Simulation summary

crystal	space group	system	theory	remark	result
Ir	-	vacancy-mediated gold diffusion on the iridium sublattice, path: the lowest for long-range travel	r²SCAN	-	migration barrier 2.75 eV
initial complex of In(CH₃)₃ with Zn(C₂H₅)₂ on the gas-phase ligand-exchange pathway to In(C₂H₅)(CH₃)₂ + Zn(C₂H₅)(CH₃)	-	S = 0	ωB97X-D3(BJ)	-	In-C distance (bond that the reaction breaks) 2.18 Å; In-C Mayer bond order (bond that the reaction breaks) 0.98; Zn-C distance (bond that the reaction breaks) 2.00 Å; Zn-C Mayer bond order (bond that the reaction breaks) 0.92; In-C distance (bond that the reaction forms) 2.79 Å; In-C Mayer bond order (bond that the reaction forms) 0.09
gas-phase dissociative ionization e⁻ + Si(NH2)(OMe)2 → Si(NH2)(OMe) + OCH3⁺ (rearranged) + 2 e⁻	-	-	CCSD(T)//ωB97X-D3(BJ)	not checked against measurements	thermochemical threshold energy at 0 K 9.95 eV
a-Al₂O₃ with an OH site density of 7.2 sites/nm²	-	reaction [C2H5S2]* + MoO2Cl2 → Cl* + [C2H5S2]MoO2Cl at a full inhibitor layer of 1,2-ethanedithiol (bound by ethanedithiol + OH* → C2H5S2* + H2O; 2.7 per nm²), supercell area 1.11 nm², p_gas = 10 Pa	transition-state theory on optB88-vdW//r2SCAN+rVV10	not checked against measurements; in the adsorbed product the ligand only bridges to the surface; one patch of a glass that a learned potential made; the separated products may be too high; the slab has a lower form; with estimated vibrations	Arrhenius activation energy of desorption of the gaseous product (400 °C) 1.33 eV; log10 of the rate constant of desorption of the gaseous product in s⁻¹ (400 °C) 10.1
amorphous InGaZnO₄ cooled from the melt at 270 K/ps	-	O atom (bonded to 1 Ga and 3 Zn; 3.91 Å from the defect) at an O vacancy holding one H (charge +1; as H on metal; the missing O was bonded to 2 In, 1 Ga and 1 Zn; nearest metals In at 2.0 Å, Zn at 2.2 Å, In at 2.8 Å, Ga at 3.3 Å and Ga at 3.5 Å)	HSE06 on r2SCAN geometries	such values missed their lab check; a learned potential made the glass; includes a lasting rearrangement of the glass	quadrupole coupling C_Q of ¹⁷O -3.83 MHz
monoclinic (P21/c) HfO2 with Al on 6.25% of the cation sites, Ce on 3.12% of the cation sites and compensating vacancies on 1.56% of the O sites	-	stress-free, one quasi-random Hf29Al2CeO63 cell	r2SCAN+rVV10	-	effective coordination number of Al 5.2; mean bond length of Al 1.931 Å; effective coordination number of Hf 6.6; mean bond length of Hf 2.121 Å; effective coordination number of Ce 6.5; mean bond length of Ce 2.248 Å
Si	-	carbon–hydrogen defect pair (C_Si–Hᵢ), charge 0, C3v symmetry, local vibrational mode: the 4th highest of 4	r²SCAN	-	harmonic wavenumber 550 cm-1; harmonic wavenumber (D in place of the defect's H) 541 cm-1; harmonic wavenumber (¹³C in place of ¹²C at the defect's C) 541 cm-1
Mo(110) with one threefold-site O atom per two top-layer Mo atoms (2×1 periodicity)	-	C atom (in CH3AlCl; bonded to 3 H and Al) of reacted AlMe2Cl (split into CH3AlCl (on Mo and O) and CH3 (on Mo)), 0.89 nm⁻² coverage	r2SCAN ΔSCF on r2SCAN+rVV10 geometries	not checked against measurements; other products may be lower	initial-state part of the C 1s shift (relative to C bonded to 3 H and Al in gaseous AlMe2Cl, after adding the adsorbate-free surface's work function) 0.65 eV
rhombohedral InGaZnO₄ (R3m) with Nb substituting for 11.1% of the Zn (1.4×10²¹ dopants per cm³)	-	non-SOC calculation, crystal with distinct Ga and Zn layers, ordered array of charge-neutral dopants, undoped lattice constants from r2SCAN	LAK on r2SCAN geometries	not checked against measurements	Fermi level above the conduction band edge (undoped host with as many electrons in jellium) 1.312 eV
non-crystalline In–Ga–Zn oxide with [In]:[Ga]:[Zn] = 10:1:1	-	O atom (neighbours Ga at 1.87 Å (which has 5 O), In at 2.09 Å (6 O), In at 2.19 Å (5 O)), non-defective cell, melt-quench realization 3	HSE06 ΔSCF on r2SCAN geometries	not checked against measurements; a learned potential made the glass	core-level O 1s binding-energy shift (relative to its element's mean in the defect-free film) 0.03 eV
4H-SiC	-	lithium-on-carbon substitution (LiC), 4H structure, lithium relaxes away from the quasi-cubic carbon site to resemble an interstitial next to a vacancy, net charge +3, 1 × 10^20 defects/cm^3, ignoring scattering by free carriers, mean over all directions	PBEsol (partly with r2SCAN force constants) + T-matrix and Boltzmann transport	the same calculation in r2SCAN missed its lab check on dopants that give free carriers; the defect's scattering is probably a little low; from a small supercell, whose images affect the defect strongly	reduction of the lattice thermal conductivity at 300 K 64 %; added thermal resistivity at 300 K 4.1 m K/kW
CaZn2Al2	I4/mmm	-	PBEsol + Boltzmann transport	the same calculation in r2SCAN missed its lab check	electron mean free path at 295 K, as ρλ over the phonon-limited resistivity (along a) 14.7 nm; electron mean free path at 295 K, as ρλ over the phonon-limited resistivity (along c) 12.1 nm; current-weighted electron mean free path at 295 K (along a) 15.8 nm; current-weighted electron mean free path at 295 K (along c) 12.7 nm